DFT (r2SCAN) predicts that Cu_{Zn} in chalcopyrite-type zinc tin phosphide (site fraction 1/8) has a lattice constant a of 5.615 Å, a lattice constant c of 11.35 Å, a mean distance from the doped site to its 4 nearest neighbours of 2.289 Å and a change in volume per atom of -0.970 %.
hybrid DFT (HSE06) gives vanadium substituting for S in trigonal RbCrS2O8 [P-3, trigonal] (site fraction 1/6) a lattice constant a of 4.909 Å, a lattice constant c of 8.523 Å, a mean distance from the doped site to its 4 nearest neighbours of 1.693 Å and a change in volume per atom of 2.921 %.
DFT (r2SCAN) predicts that orthorhombic CuAsSe2 [Pna21, orthorhombic] has a lattice constant a of 7.554 Å, a lattice constant b of 8.050 Å, a lattice constant c of 6.253 Å, a density of 5.178 g/cm³, a mean distance to the nearest neighbour of 2.373 Å and a shortest distance between two atoms of 2.364 Å.
DFT (r2SCAN) gives O substituting for C (site 4 of 6) in Ti2Ta2AlC3 [P3m1] (16.7% O) a lattice constant a of 3.093 Å, a lattice constant c of 24.04 Å, a mean distance from the doped site to its 6 nearest neighbours of 2.359 Å and a change in volume per atom of 0.600 %.
hybrid DFT (HSE06) predicts that Br_{F} (5-fold site) in monoclinic K2ZrF6 (potassium hexafluorozirconate) [C2/c, monoclinic] (site fraction 1/24) has a lattice constant a of 6.716 Å, a lattice constant b of 11.87 Å, a lattice constant c of 7.072 Å, a mean distance from the doped site to its nearest neighbour of 2.743 Å and a change in volume per atom of 5.767 %.
DFT (r2SCAN) predicts that orthorhombic GaO (gallium monoxide) [Imm2, orthorhombic] has a lattice constant a of 3.082 Å, a lattice constant b of 8.151 Å, a lattice constant c of 4.870 Å, a density of 4.653 g/cm³, a mean distance to the nearest neighbour of 1.891 Å and a shortest distance between two atoms of 1.891 Å.
DFT (r2SCAN) predicts that NaBaIrH6 [F-43m] has a lattice constant a of 7.784 Å.
DFT (r2SCAN) gives Ti_{Pd} (11-fold site) in trigonal Pd2Ge [P31m, trigonal] (site fraction 1/18) a lattice constant a of 6.667 Å, a lattice constant c of 3.553 Å, a mean distance from the doped site to its 11 nearest neighbours of 2.852 Å and a change in volume per atom of 0.605 %.
DFT-PBEsol gives trigonal Eu2H3Br [P-3m1, trigonal] a lattice constant a of 3.966 Å and a lattice constant c of 6.886 Å.
hybrid DFT (HSE06) predicts that rhombohedral Zn4S3Te [R3m, rhombohedral] has a lattice constant a of 3.965 Å, a lattice constant c of 38.92 Å, a density of 4.563 g/cm³, a mean distance to the nearest neighbour of 2.378 Å and a shortest distance between two atoms of 2.328 Å.
DFT (r2SCAN) gives Sn2SSe2Te [C2/m] a lattice constant a of 13.23 Å, a lattice constant b of 7.806 Å and a lattice constant c of 7.742 Å.
DFT (r2SCAN) gives InGaAs2 [I-42d] a lattice constant a of 5.899 Å and a lattice constant c of 11.70 Å.
r2SCAN+D3(BJ) predicts that In_{Hf} in monoclinic Hf2ZrTiSe8 [C2/m, monoclinic] (site fraction 1/8) has a lattice constant a of 12.21 Å, a lattice constant b of 7.441 Å, a lattice constant c of 8.860 Å, a mean distance from the doped site to its 6 nearest neighbours of 2.743 Å and a change in volume per atom of -0.461 %.
DFT (r2SCAN) predicts that cubic TiOsRuSi [F-43m, cubic] has a lattice constant a of 5.989 Å.
DFT (r2SCAN) predicts that Mn_{Si} in Mn5Si3-type Zr5Si3 [P63/mcm, hexagonal] (site fraction 1/12) has a lattice constant a of 8.006 Å, a lattice constant c of 5.591 Å, a mean distance from the doped site to its 11 nearest neighbours of 2.936 Å and a change in volume per atom of 0.633 %.
DFT (r2SCAN) predicts that CsCaP [P4/nmm] has a lattice constant a of 5.082 Å and a lattice constant c of 8.106 Å.
DFT (r2SCAN) gives rhombohedral ScZr4Se8 [R-3m, rhombohedral] a lattice constant a of 7.534 Å and a lattice constant c of 19.18 Å.
DFT (r2SCAN) gives Sn_{Al} in orthorhombic PtPd2Al [Fmmm, orthorhombic] (site fraction 1/8) a lattice constant a of 7.657 Å, a lattice constant b of 7.722 Å, a lattice constant c of 8.032 Å, a mean distance from the doped site to its 12 nearest neighbours of 2.821 Å and a change in volume per atom of 1.418 %.
DFT (r2SCAN) predicts that Mn substituting for Ti in Ti2PtCuAl2 [P-6m2] (1 in 16) (remark: doubtful: the cells may be in different spin or electronic states, so their differences needn't come from the stated change) has a lattice constant a of 4.326 Å, a lattice constant c of 5.554 Å, a mean distance from the doped site to its 14 nearest neighbours of 2.838 Å and a change in volume per atom of 0.421 %.
DFT (r2SCAN) gives trigonal Hf3NbAl2C2 [P3m1, trigonal] a lattice constant a of 3.213 Å and a lattice constant c of 14.29 Å.
DFT (r2SCAN) gives Si substituting for Al (next to 6 Al, 3 Cu and 3 Ti) in Ti2CuAl [P3m1] (1 in 8) a lattice constant a of 2.846 Å, a lattice constant c of 17.52 Å, a mean distance from the doped site to its 12 nearest neighbours of 2.725 Å and a change in volume per atom of -0.396 %.
DFT (r2SCAN) gives Ge substituting for Si in Sc4Si3 [I-43d] (1 in 12) a lattice constant a of 8.195 Å, a mean distance from the doped site to its 8 nearest neighbours of 2.850 Å and a change in volume per atom of 0.221 %.
r2SCAN+D3(BJ) gives Ni5AlSe2 [I4/mmm] a lattice constant a of 3.534 Å, a lattice constant c of 18.16 Å, a density of 7.003 g/cm³, a mean distance to the nearest neighbour of 2.350 Å and a mean spacing of the layers of 9.082 Å.
DFT-PBEsol predicts that Hg substituting for Ga in Fe5Ga2Si [I4/mmm] (12.5% Hg) has a lattice constant a of 3.941 Å, a lattice constant c of 11.48 Å, a mean distance from the doped site to its 14 nearest neighbours of 2.688 Å and a change in volume per atom of 2.054 %.
DFT (r2SCAN) gives monoclinic Ru6ZnSi5 [C2/m, monoclinic] a lattice constant a of 7.159 Å, a lattice constant b of 12.37 Å and a lattice constant c of 4.122 Å.
hybrid DFT (HSE06) predicts that Sb substituting for As (6-fold site) in BaAs2O6 [C2/c] (1 in 8) has a lattice constant a of 7.420 Å, a lattice constant b of 18.00 Å, a lattice constant c of 5.092 Å, a mean distance from the doped site to its 6 nearest neighbours of 1.988 Å and a change in volume per atom of 2.355 %.
DFT (r2SCAN) gives H_{O} (site 3 of 4) in orthorhombic SrLaTi2O6 [Pmn21, orthorhombic] (site fraction 1/24) a lattice constant a of 7.855 Å, a lattice constant b of 5.540 Å, a lattice constant c of 5.555 Å, a mean distance from the doped site to its 2 nearest neighbours of 2.028 Å and a change in volume per atom of 0.220 %.
DFT (r2SCAN) gives trigonal RbLiGeF6 [P312, trigonal] a lattice constant a of 5.132 Å, a lattice constant c of 6.080 Å, a density of 3.341 g/cm³, a mean distance to the nearest neighbour of 1.940 Å and a shortest distance between two atoms of 1.806 Å.
DFT (r2SCAN) gives La_{Y} in trigonal Y3Ni2AuIn3 [P31m, trigonal] (site fraction 1/9) a lattice constant a of 7.530 Å, a lattice constant c of 3.907 Å, a mean distance from the doped site to its 11 nearest neighbours of 3.201 Å and a change in volume per atom of 1.201 %.
DFT (r2SCAN) gives Nb_{Mo} (site 2 of 2) in tetragonal V5Mo3 [P4/mmm, tetragonal] (site fraction 1/12) a lattice constant a of 3.049 Å, a lattice constant c of 12.15 Å, a mean distance from the doped site to its 8 nearest neighbours of 2.670 Å and a change in volume per atom of 0.574 %.
DFT-PBEsol gives cubic Ni (nickel) [Fm-3m, cubic] a lattice constant a of 3.461 Å, a density of 9.402 g/cm³, a mean distance to the nearest neighbour of 2.447 Å and a mean distance from Ni to its 12 nearest neighbours of 2.447 Å. As measured, Ni (Fm-3m) has a = 3.52 Å and a density of 8.9 g/cm³ (fcc, 298 K).
DFT (r2SCAN) gives orthorhombic Pd6Ag5Bi [Cmmm, orthorhombic] a lattice constant a of 4.266 Å, a lattice constant b of 12.71 Å, a lattice constant c of 7.364 Å, a density of 11.54 g/cm³, a mean distance to the nearest neighbour of 2.775 Å and a shortest distance between two atoms of 2.751 Å.